Computed values

r2SCAN meta-GGA predicts that Rh2PtNa2Se6 (C2/m, no. 12) has a ΔE_f of -0.73 eV per atom.
r2SCAN+rVV10 predicts that BiCa2Sb (R3m, no. 160) has an ε_2^inter(0.5 eV) of 6.1, an ε_2^inter(0.75 eV) of 3.0, an ε_2^inter(1 eV) of 2.5, an ε_2^inter(1.25 eV) of 2.7, an ε_2^inter(1.5 eV) of 3.8 and an ε_2^inter(2 eV) of 12.
r2SCAN meta-GGA gives the 119Sn nuclear gamma resonance (NGR) spectrum of SnIn2 (I4/mmm, no. 139) a Sn isomer shift relative to CaSnO3 or SnO2 of 2.86 mm/s, a Sn Mössbauer ΔE_Q of -0.33 mm/s, a principal component of the electric field gradient at the tin site of 3.93 ×10²¹ V/m² and a Sn quadrupolar asymmetry parameter η_Q of 0.00.
r2SCAN meta-GGA gives InAuSr (Pnma, no. 62) an optical absorption per unit volume of a small spherical particle in water between 400 and 700 nm of 19 μm²/μm³ and an optical absorption per unit volume of a small spherical particle in water between 700 and 1350 nm of 6.3 μm²/μm³.
r2SCAN+U predicts that Na3ScCr2O6 (C2/m) has a hole band mass in a direction inclined at 7° to [100] of 5.5 mₑ, a hole effective mass along [010] of 5.6 mₑ and a hole effective mass m_h* at 7° from the (001) normal of 9.1 mₑ.
r2SCAN meta-GGA predicts that GaRh2LaP (P4/nmm, no. 129) has a C11 of 188 GPa, a C12 of 125 GPa, a C13 of 124 GPa, a C33 of 209 GPa, a C44 of 68.0 GPa and a C66 of 46.5 GPa.
r2SCAN+rVV10 predicts that SnAsN (P21/c) has an ε_2^inter(3 eV) of 5.9 and an ε_2^inter(5 eV) of 6.5.
r2SCAN meta-GGA gives Mn2LaGe2 (I4/mmm, no. 139) a theoretical electronic band gap of 0.00 eV.